DFT results

formula  case  functional  remark  substitution energy E_sub [eV]
4H-germanium  point defect As_{Ge} (site 1 of 2), 1/32 substitution  DFT (PBE)  doubtful  0.2